crystal  space group  system  method  result
CuNiSi4  P4/mmm  spin-orbit: if heavy  anisotropic Eliashberg theory in r2SCAN  anisotropic Migdal–Eliashberg critical temperature Tc (r²SCAN, SOC-corrected where applicable) 2.4 K
ZnRh2O4  Fd-3m  -  DFT-r2SCAN  crystallographic density Dx 7.19 g cm⁻³; ΔE vs. competing phases -38 meV per atom; atomization energy per atom 4.51 eV/atom
Eu3Ag2In9  Immm  -  DFT-r2SCAN  fraction of the positive contribution to thermal expansion canceled by modes with negative Grüneisen parameters at room temperature (r2SCAN) 0.00 %; fully quasi-harmonic mean linear thermal expansivity at room temperature computed with r2SCAN 25.0 ×10⁻⁶ K⁻¹; Eα² at room temperature (Young's modulus E, mean linear CTE α from r2SCAN) 33.3 J/(m³ K²)
TmTa5B12  Pmmm  -  DFT-r2SCAN  formation energy from the elements -0.74 eV/atom